Computed values

[LDA] SrPtWO6 (P312): ΘD (elastic) = 320.7 K
[PBEsol] NiRh₂Ti (P4/mmm): ΘD (elastic) = 504.9 K
[PBEsol] CuPtTa (P6̄m2): ΘD (elastic) = 311.9 K
[PBEsol] Be₂HgTe₄Zn (P3m1): ΘD (elastic) = 220.0 K
[PET-OMAD-S (machine-learned potential)] In₄N₃Te (Pm3̄m): ΘD (elastic) = 343.9 K
[PBEsol] AlC₄Hf₂Zr (Pmmm): ΘD (elastic) = 549.7 K
[r²SCAN] Na₄SSe₃Sn₂Te₂ (P1): ΘD (elastic) = 134.2 K
[PBEsol] As₃Sc₄Te (Cmmm): ΘD (elastic) = 388.2 K
[PBEsol] TaMo2 (Cmcm): ΘD (elastic) = 394.4 K
[GAM] Be₂CdSe₄Zn (P3m1): ΘD (elastic) = 277.7 K
[PBEsol] Cu₃Se₃TeV (R3m): ΘD (elastic) = 238.5 K
[PBEsol] In₃N₆Sc₂Y (P3̄m1): ΘD (elastic) = 589.2 K
[PBEsol] LiNaNb₂S₄ (P3̄m1): ΘD (elastic) = 472.2 K
[PBEsol] AuLaO₃ (P2₁/m): ΘD (elastic) = 267.4 K
[PBEsol] HfMoPdTi (F4̄3m): ΘD (elastic) = 348.2 K
[PBEsol] BaO₆Ta₂ (Pbam): ΘD (elastic) = 399.6 K
[PBEsol] GaIn₆Sb₇ (R3m): ΘD (elastic) = 199.7 K
[PBEsol] AgMg2GaO4 (I-42m): ΘD (elastic) = 387.6 K
[PBEsol] MgO₁₆W₄Zn₃ (P2): ΘD (elastic) = 411.3 K
[PBEsol] YOsH6 (R-3m): ΘD (elastic) = 274.1 K
[HSE03] Ta2PdAuAl2 (C2/m): ΘD (elastic) = 378.6 K
[PBEsol] Cd₂Ir (Fm3̄m): ΘD (elastic) = 182.2 K
[MACE-MPA-0+D3(BJ) (machine-learned potential)] Hg₃MgSeTe₃ (Cm): ΘD (elastic) = 139.3 K
[PBEsol] Ge₃O₈Sn (Cmmm): ΘD (elastic) = 654.6 K